Simulation summary

W₃Pd₁₃ [Amm2], Nb dopant on a W site (NbW) (next to 11 Pd and 1 W), 1-in-6 replacement / HSE (remark: doubtful: it includes the strain energy of another functional's geometry) / substitution energy -1.69 eV
Rb₂Na₂ThO₄ [C2/m], Pb dopant on a Na site (PbNa), 1-in-6 replacement / r2SCANh / computed max. energy gap near EF 2.135 eV / computed energy of the lowest unoccupied state relative to the highest occupied state 0.806 eV / cell spin magnetic moment 1 μ_B / max. atomic spin moment ms 0.027 μ_B
Zn₇S₃Se₄ [R3m], P dopant on a Se site (PSe) (site 2 of 4), 1-in-12 replacement / GGA-PBEsol (remark: doubtful: the moment doesn't fit the electron count, so bands are partly filled on this k-mesh) / computed max. energy gap near EF 1.054 eV / computed energy of the lowest unoccupied state relative to the highest occupied state 0.000 eV
Ba₃MoO₆ [P2₁/c], Sr dopant on a Ba site (SrBa) (6-fold site), 1-in-12 replacement / r2SCAN+rVV10 / computed max. energy gap near EF 2.527 eV / computed energy of the lowest unoccupied state relative to the highest occupied state 2.527 eV
HfSn₂PtS₈ [P3m1], Se dopant on a S site (SeS) (site 6 of 8), 1-in-24 replacement / HSE / computed max. energy gap near EF 1.508 eV / computed energy of the lowest unoccupied state relative to the highest occupied state 1.508 eV
ReSTe [I4̄m2], Pt dopant on a Re site (PtRe), 1-in-8 replacement / DFT-LDA (remark: doubtful: it includes the strain energy of another functional's geometry) / substitution energy 1.30 eV
Sr₂ZnPAs(110) slab [Cmc2₁], 4.1-Å-thick slab / GGA-PBEsol / specific surface energy 0.73 J/m^2
La₄Bi₃Te [I4/mmm], Fe dopant on a Bi site (FeBi) (site 1 of 2), 1-in-12 replacement / r²SCAN / lattice parameter along the a axis 6.591 Å / unit-cell parameter c 13.20 Å / mean dopant-site bond length (CN = 6) 2.965 Å / atomic volume change ΔΩ/Ω0 -1.150 %